Calculated properties

YNiBO4 (Pnma) / r2SCAN+U / mass density: 5.42 g/cm^3 / E_hull (compound itself excluded from the hull): 98 meV atom⁻¹
Fe2SiO4 (Fddd) / r2SCAN / stabilization energy of the best altermagnetic state over the best non-altermagnetic state: -12.6 meV per magnetic atom
GaC3N5 (Pm) / r2SCAN+rVV10 / mass density: 2.35 g/cm^3 / E_hull (compound itself excluded from the hull): 93 meV atom⁻¹ / atomization energy per atom: 5.66 eV per atom / density of states at the Fermi level: 0.05 per eV per atom
MnIr3O8 (Immm) / r2SCAN (remark: the magnetic order is undecided) / magnetic moment: 0.2 μ_B/atom
Mn2CrWO6 (P1) / r2SCAN+U (remark: the magnetic order is undecided) / maximum atomic magnetic moment μ_max: 4.11 Bohr magnetons / μ0M: 0.62 T / min(E_non-FM) − EFM: -36 meV per magnetic atom
Tl4TiO4 (P21/m) / r2SCAN / cell volume per atom: 22 Å³ per atom
VSe (P63/mmc), double counting: following, bands: r2scan, kelvin: 600 / r2SCAN+DMFT at 600 K, paramagnetic / largest screened local moment along one axis from paramagnetic DMFT: 2.89 Bohr magnetons / highest DMFT-calculated instantaneous local moment along the quantization axis: 3.02 Bohr magnetons
ZrC2N4 (Pca21) / r2SCAN+rVV10 / magnetic moment: 0.0 μ_B/atom